Computed values

We ran PBE+D3(BJ) on the neutral Cl self-interstitial in CdCl2 (R-3m, No. 166) (Cd-rich case, periodic cell with 48 atoms) and found that its formation energy is 3.32 eV.
We ran DFT-PBEsol on Si on the P site (next to 2 Al and 2 Ga) in Ga2AlPAs2 (Pm, No. 6) (substituted fraction x = 1/4) and found that its calculated maximum gap around the Fermi energy is 0.825 eV and its calculated energy gap between occupied and unoccupied states is 0.000 eV.
When neutral In on the Al site (site 4 of 5) in InAl5As6 (P3m1, No. 156) (48-site supercell) is calculated with DFT (LDA), the calculated maximum gap around the Fermi energy is 1.014 eV and the calculated energy gap between occupied and unoccupied states is 1.014 eV.
When neutral Se on the Te site (site 3 of 3) in a sheet of Hf3SSe2Te3 (27-atom supercell, referenced to the pure elements) is calculated with MACE-MPA-0 (machine-learned potential), the formation energy is -0.68 eV.
When the (100) Sr2Pt2Cd surface (Immm, No. 71) (4.5 Å thick film) is calculated with MACE-MPA-0 (machine-learned potential), the γ_surf is 0.57 J m⁻².
When a two-dimensional structure of HfSn3S8 (C2/m, No. 12) (number of layers: 2) is calculated with r2SCAN+D3(BJ), the calculated minimum direct band gap is 1.617 eV.
When TiPtGe2 (Pmc21, No. 26) is calculated with DFT-PBE, the unit-cell parameter a is 3.456 Å, the b-axis lattice constant is 6.462 Å, the c is 6.090 Å, the calculated density is 9.478 g cm⁻³, the mean distance to the closest neighbouring atom is 2.573 Å and the minimum interatomic distance is 2.533 Å.
We ran PBE+D3(BJ) on a two-dimensional structure of BiSbS3 (Pnma, No. 62) (1-layer-thick film) and found that its cleaving energy is 0.62 J m⁻².
We ran DFT-PBEsol on C substituting for Ge in GeSi5 (P-3m1) (1 in 6) (remark: doubtful: it includes the strain energy of another functional's geometry) and found that its ΔE_sub is 1.03 eV.
We ran HSE06@PBE on the (010) CaC2-II surface (8.2 Å thick film) and found that its calculated bandgap energy is 3.40 eV.
When the (010) Pt2SSe2Te surface (Cm, No. 8) (7.6 Å thick film) is calculated with DFT-PBEsol, the mean distance to the closest neighbouring atom is 2.410 Å, the distance between the top and bottom atomic planes of the slab is 6.245 Å and the minimum interatomic distance is 2.261 Å.
When Pt on the Ir site in cubic Laves phase CaIr2 (substituted fraction x = 1/16) is calculated with DFT-PBEsol, the density of states N(E) averaged over approximately EF ± 0.4 eV is 0.836 states/eV per atom.
We ran DFT-r2SCAN on SmCd (Pm-3m) (remark: doubtful: it includes the strain energy of another functional's geometry) and found that its formation energy from the elements is -0.32 eV per atom.
Experimentally, CdS (P63mc) has an electron affinity of 4.5 eV. When the (10-10) wurtzite CdS surface (P63mc, No. 186) (14.5 Å thick film) is calculated with PBE0@PBE, the EA is 4.05 eV.
When neutral In on the Pt site (12-fold site) in Pt5InPb (P4/mmm, No. 123) (28-atom supercell, referenced to the pure elements) is calculated with DFT-PBE, the formation energy is -0.18 eV.
We ran vdW-DF-cx on GeBiTe2 (R-3m, No. 166) (remark: doubtful: it includes the strain energy of another functional's geometry) and found that its formation energy from the elements is -0.08 eV per atom.
We ran DFT-PBE on CrTaO4 (Cmmm) and found that its density of states N(E) averaged over approximately EF ± 0.2 eV is 0.061 states/eV per atom, its spin polarization around the Fermi energy is 99.69 % and its largest local magnetic moment (spin contribution) is 3.009 μ_B.
When a neutral Ti vacancy in TiMoS3Se (P3m1, No. 156) (24-site supercell) is calculated with r2SCAN+D3(BJ) (remark: doubtful), the density of states N(E) averaged over approximately EF ± 0.4 eV is 0.083 states/eV per atom.
When a two-dimensional structure of SnGeSe2 (P21/m, No. 11) (number of layers: 3) is calculated with HSE06@PBE (remark: doubtful: the step to a band edge, which was taken from another method's bands, may not hold here), the EA is 3.29 eV.
As measured, TiO2 (rutile, P42/mnm) has a mean surface energy of 2.2 J/m² (calorimetry). When the (001) rutile TiO2 surface (4.5 Å thick film) is calculated with SevenNet-l3i5+D3(BJ) (machine-learned potential), the γ_surf is 2.19 J m⁻².
When the (11-20) beta-KBiS2 surface (4.2 Å thick film) is calculated with DFT-PBE, the mean distance to the closest neighbouring atom is 2.696 Å, the distance between the top and bottom atomic planes of the slab is 2.306 Å and the minimum interatomic distance is 2.544 Å.
We ran DFT-PBEsol on GaVC2 (P63mc, No. 186) and found that its Debye temperature from elastic constants is 491.0 K.
When Bi2Sb2Se3Te3 (C2/m, No. 12) is calculated with PET-MAD-S 1.6+D3(BJ) (machine-learned potential) (remark: without LO-TO splitting), the highest Γ-point phonon frequency is 183 cm-1.
When a two-dimensional structure of Hf3TiS8 (P-3m1, No. 164) (1-layer-thick film) is calculated with DFT (LDA), the IP is 6.35 eV.